Task: estimate the DFT (LDA) result for ordered W0.8Mo0.2 (#87).
Answer: near-Fermi-level density of states (DOS, window half-width ≈ 0.2 eV) 0.498 states/eV per atom

Task: estimate the SevenNet-0 (machine-learned potential) result for ordered MgS0.5Te0.5 (#156).
Answer: K0 42 GPa

Task: estimate the DFT-PBEsol result for AlB2-type YB2 (P6/mmm).
Answer: near-Fermi-level density of states (DOS, window half-width ≈ 0.2 eV) 0.323 states/eV per atom and mean carrier speed at the Fermi energy 6.118 10⁵ m/s

Task: estimate the DFT-PBEsol result for FeTiSr2O6 (#225) (remark: doubtful).
Answer: near-Fermi-level density of states (DOS, window half-width ≈ 0.2 eV) 0.328 states/eV per atom, spin polarization near the Fermi level -99.27 % and largest atomic spin magnetic moment 1.633 μB